Calculated properties

| crystal | case | theory | result |
|---|---|---|---|
| third transition state in the aqueous cleavage of the B-O bond of B(OH)2-OSi(OH)3 (a cluster model of borosilicate glass) by water | 4 further explicit waters, in pure water, associative path; at this point: B-O breaks and 2 H transfers | B3LYP-D4/C-PCM | boron–oxygen separation along the bond to the leaving group 1.608 angstrom; modulus of the imaginary frequency ωi 582 cm⁻¹ |
| the first transition state in the aqueous cleavage of the B-O bond of B(OH)2-OSi(OH)3 (a cluster model of borosilicate glass) by F⁻ | 2 further explicit waters, etchant at 1 mol/L, associative path; at this point: B-F forms | B3LYP-D4/C-PCM | boron–oxygen separation along the bond to the leaving group 1.398 angstrom; modulus of the imaginary frequency ωi 225 cm⁻¹; B-F distance (forming bond) 2.039 angstrom; angle between the forming bond and the leaving-group bond 97 ° |
| reactant complex of the gas-phase ligand exchange MoO2(acac)2 + BCl3 → MoO2(acac)Cl + BCl2OC(CH3)(CHC(CH3)(O)) | singlet; acac: acetylacetonate | ωB97X-V | r(B–O) for the bond made in the reaction 3.31 angstrom; boron-oxygen bond order from Mayer analysis for the bond that the reaction forms 0.00 |
| fourth transition state in the aqueous cleavage of the B-O bond of B(OH)2-OSi(OH)3 (a cluster model of borosilicate glass) by water | 2 further explicit waters, in pure water, associative path; at this point: B-O breaks and H transfer | B3LYP-D4/C-PCM | boron–oxygen separation along the bond to the leaving group 1.615 angstrom; modulus of the imaginary frequency ωi 546 cm⁻¹ |